DFT results

ensemble Monte Carlo (on r2SCAN's valleys corrected by HSE06) run on Ag2BeGeO4 [I-4] (remark: still rising where the simulation ends) finished: maximum electron drift velocity (T = 600 K) = 1.907 10⁷ cm/s
ensemble Monte Carlo (on r2SCAN's valleys corrected by HSE06, with an input set by hand) run on rubidium sodium cadmium oxide RbNaCd₃O₄ [Cm, no. 8], bands: hse06, direction: fastest, kelvin: 600, field: 100, length: 50, alpha: 0.42 (remark: with an input chosen by hand) finished: maximum electron drift velocity (T = 600 K) = 1.584 10⁷ cm/s, field E at which electron vd reaches 90% of v_max at 600 K = 200 kV/cm, electron drift velocity vd (E = 100 kV/cm, T = 600 K) = 0.71 10⁷ cm/s, mean electron energy ⟨E⟩ (F = 100 kV/cm, T = 600 K) = 0.106 eV, average electron transit velocity for the first 50 nm traveled in a 100 kV/cm field at 600 K = 0.66 10⁷ cm/s, electron mobility parallel to the electric field at 600 K (Monte Carlo) = 71 cm²/Vs